formula  case  functional  remark  effective coordination number of Ba  mean bond length of Ba [Å]  effective coordination number of Hf  mean bond length of Hf [Å]  effective coordination number of Zr  mean bond length of Zr [Å]
Ba-doped tetragonal (P42/nmc) Hf₀.₅Zr₀.₅O₂ with Ba on 6.25% of cation sites and compensating vacancies on 3.12% of O sites  in-plane cell vectors of the polar phase's (001) plane scaled by 0% biaxial strain, own orientation of lowest energy, one special quasi-random Hf₁₅Zr₁₅Ba₂O₆₂ cell  r2SCAN+rVV10  the tetragonal cell is distorted, and is tetragonal only on average  7.4  2.609  6.5  2.125  6.6  2.148